First-principles data

An O atom (neighbours Zn at 1.90 Å (which has 4 O), Zn at 1.95 Å (4 O), In at 2.09 Å (5 O), Zn at 2.09 Å (5 O); 3.29 Å from the defect) at an O vacancy (charge 0; the missing O was bonded to 1 In, 1 Ga and 1 Zn; nearest metals Ga at 1.6 Å, In at 2.4 Å, Zn at 2.5 Å, Zn at 2.8 Å and In at 3.0 Å) in amorphous InGaZnO4 generated with a cooling rate of 270 K/ps was studied in LAK on r2SCAN geometries (remark: such values missed their lab check; a learned potential made the glass; it may ionize in a larger cell), where its ¹⁷O C_Q equals -2.29 MHz and its asymmetry parameter η of the electric field gradient tensor equals 0.58.